1. five-coordinate site of α-AlF3(01-12), reaction AlCl* + F* + SiCl4(g) → AlCl2* + SiFCl3(g) at a top Al atom (originally bonded to 5 F), 1.92 nm² supercell: rev-vdW-DF2//r2SCAN+rVV10 (remark: not checked against measurements; a state may be metastable) ligand-uptake reaction energy 0.06 eV
2. single layer of MoS2 in which 8.6 S per nm² have been exchanged for F, reaction S(surface) + 1/2 F2(g) → F(surface) + 1/2 S2(g), 1.40 nm² supercell: HSE06//r2SCAN+rVV10 (remark: not checked against measurements; a rebuilt layer, which a real surface needn't reach) cumulative average reaction energy up to this coverage, starting from zero -0.52 eV
3. P42/mnm SnO2 containing 8.6×10²⁰ Ti atoms/cm³ in place of 3.12% of the Sn atoms, neutral dopants in a periodic supercell, undoped r2SCAN lattice parameters, without SOC: HSE06 on r2SCAN geometries (remark: not checked against measurements) CB velocity ratio (doped/undoped, corrected for zone folding, at the E_F expected for 1 e⁻ per dopant) 0.95, spectral weight of the unfolded conduction band at the hypothetical E_F for n = N_dopant 93 %, Ti-derived fraction of the conduction band (CB) at the nominal Fermi level for one electron per impurity 1.9 %, conduction-band character from the original atom on the dopant site before substitution, at the one-electron-per-dopant Fermi level 1.8 %
4. IL-type (ilmenite) TbScO3, unstressed: PBEsol (remark: not checked against measurements; the ilmenite-type cell's phonons weren't tested) relative energy (perovskite = 0) 291.6 meV per formula unit
5. reactant complex of the gas-phase reaction HfCpCl3 + Si(NH2)(OSiH3)3 → Hf(NH2)CpCl2 + SiCl(OSiH3)3, singlet; second reactant: a molecular model of an amino group on oxide; surface modeled: silicon oxynitride: PBE0-D3(BJ)//ωB97X-D3(BJ) (remark: not checked against measurements) enthalpy relative to the separated reactants at 298 K -87.1 kJ mol⁻¹
6. non-crystalline Ga-Zn oxide of metal composition Ga:Zn = 1:5, Zn atom (bonded to 4 O; 2.63 Å from the defect) at interstitial H (charge -1; as a hydroxyl; nearest metals Ga at 2.4 Å, Zn at 2.5 Å, Zn at 2.5 Å, Zn at 2.6 Å and Zn at 3.0 Å): r2SCAN (remark: such values missed their lab check; a learned potential made the glass; it may ionize in a larger cell; metals trap two of the electrons, and in HSE06 such forms are almost never as stable as charge +1; includes a lasting rearrangement of the glass) ⁶⁷Zn quadrupolar coupling constant C_Q 10.2 MHz, asymmetry η_Q of the quadrupole coupling tensor 0.86
7. CH3CH2CH2CH2* → CH3CH2CHCH2* + H* on Ru(10-15): RPBE//rev-vdW-DF2 energy barrier for the surface reaction from the adsorbed initial state 0.09 eV
8. H2NCH2CH2NH2-assisted aqueous reaction Si(NH2)2F-NHSiH3 + H2O (Si–N cleavage, silicon nitride cluster model), extra explicit H2O: 3, etchant: 1 M, path: second alternative to the lowest found, mechanism: associative: PBE0-D3(BJ)/SMD//B3LYP-D4 (remark: this method missed its lab check; ωB97M-V's Si-N barriers are far below those from measured etch rates) Gibbs free energy barrier at 25 °C (largest rise from the reactants or any preceding minimum) 59.3 kJ mol⁻¹
9. HCOOH adsorbed on Si(100)-(2×1), with one Cl on each dimer atom, coverage 0.85 per nm², intact: r2SCAN+rVV10 (remark: at best metastable, as a reacted form is lower in r2SCAN+rVV10) adsorbate net charge from Bader analysis 0.00 e, vacuum-level change caused by the adsorbate 0.02 eV
10. O-site Cl in amorphous In-Zn mixed oxide ([In]:[Zn] = 2:1), 4-fold O site, pre-defect distances 2.07/2.10 Å to Zn and 2.17/2.32 Å to In: HISS (remark: a learned potential made the glass; not checked against measurements; one site in one model) reaction energy for filling the oxygen vacancy with ½Cl2 (charge state +2 → +1, Fermi level at the CBM, negative if favorable) -2.33 eV
11. hydroxyl-covered (0001) face of alpha-Al2O3 with 15.3 bridged OH groups/nm², cell's unreacted O-H bonds (12, held in place) around the step O-H* + HfI4 → O-HfI3* + HI, 1.4 nm² surface cell: PBEsol Born charges (remark: not checked against measurements; rough, from few k-points) total IR int. of their str. modes (before step, out-of-plane E-field) 74 km/mol
12. breaking of the Ta-O bond in a cluster model of Ta2O5, TaO(OH)2-OTaO(OH)2, on reaction with HCl in the aqueous phase, 1 M pre-complexed etchant, +3 explicit H2O, new metal-ligand bond forms first: LC-ωPBE-D3(BJ)/SMD//B3LYP-D4 (remark: this method missed its lab check; no saddle was found, so a constrained structure stands in for it; includes the metal's uptake of water; the metal may hold too few waters; forms with a further bridge, which can be much lower, were left out) Gibbs energy at 25 °C of the second transition state, where the tantalum–oxygen bond breaks, referenced to infinitely separated reactants -57.7 kJ mol⁻¹
13. aqueous-phase ligand substitution step [Zn(H2O)6]²⁺ + N2H4 ⇄ [Zn(N2H4)(H2O)5]²⁺ + H2O, ligand, in any protonation state: hydrazine: ωB97M-V/SMD//B3LYP-D4 with no outer waters (remark: this method missed its lab check; the method's mean absolute error on like measurements is 8.1 log units) common logarithm of the equilibrium binding constant at 25 °C 3.5, standard Gibbs free energy of reaction at 25 °C -19.9 kJ mol⁻¹
14. the reaction Co(iPr-amd)2* → Co(iPr-amd)* + iPr-amd* on Co(0001), iPr-amd: N,N'-diisopropylacetamidinate: harmonic transition-state theory on r2SCAN+rVV10//rev-vdW-DF2 (remark: the same calculation in rev-vdW-DF2 missed its lab check on barriers; may be bound too weakly, as this method favours another spin; DFT didn't follow the whole path) log10(k_1/s⁻¹), forward step, T = 200 °C 7.4, log10(k_1/s⁻¹), forward step, T = 300 °C 8.3, log10(k_1/s⁻¹), forward step, T = 400 °C 8.9, log10 of the reverse rate constant in s⁻¹ at 300 °C, per site at unit coverages 2.7, log10 of the reactive sticking probability at 300 °C 0.0
15. gaseous Bi(SH), name: (sulfanyl)bismuth: ωB97M-V without VV10//ωB97X-D3(BJ) dipole moment μ 1.90 D
16. the intermediate in the aqueous cleavage of the Si-N bond of Si(NH2)2(OH)-NHSiH3 (a cluster model of silicon nitride) by OH⁻, no further explicit waters, etchant at 1 mol/L, associative path; at this point: adduct: B3LYP-D4/C-PCM silicon–nitrogen separation along the bond to the leaving group 1.772 Å